DFT results

(Na, In)-codoped ZnO in the rocksalt structure (4.17% and 4.17% of cation sites, respectively), unstressed, disorder represented by a single Zn44Na2In2O48 quasirandom cell
functional: r²SCAN+rVV10
mean Bader charge on Zn atoms: 1.33 e
mean Bader charge on In atoms: 1.92 e
mean Bader charge on Na atoms: 0.85 e
mean Bader charge on O atoms: -1.34 e

cubic rocksalt (B1) Zn0.67Mg0.33O doped with zirconium on 2.08% of the cation sites, charge-balanced by vacancies on 2.08% of the cation sites, unstressed, disorder represented by a single Zn30Mg16ZrO48 quasirandom cell
functional: r²SCAN+rVV10
mean Bader charge on Zn atoms: 1.32 e
mean Bader charge on Mg atoms: 1.75 e
mean Bader charge on Zr atoms: 2.61 e
mean Bader charge on O atoms: -1.47 e

layered hexagonal ZnO, held flat, with Ce substituted on 2.08% of cation sites and 2.08% of cation sites left vacant for charge compensation, unstressed, disorder represented by a single Zn46CeO48 quasirandom cell
functional: r²SCAN+rVV10
mean Bader charge on Zn atoms: 1.31 e
mean Bader charge on Ce atoms: 2.29 e
mean Bader charge on O atoms: -1.30 e

layered hexagonal phase of ZnO with a cadmium cation fraction of 8.33%, constrained to stay flat, lattice-matched in plane to wurtzite (0001), biaxially strained by +2%, one SQS supercell (Zn44Cd4O48)
functional: r²SCAN+rVV10
mean Bader charge on Zn atoms: 1.31 e
mean Bader charge on Cd atoms: 1.23 e
mean Bader charge on O atoms: -1.30 e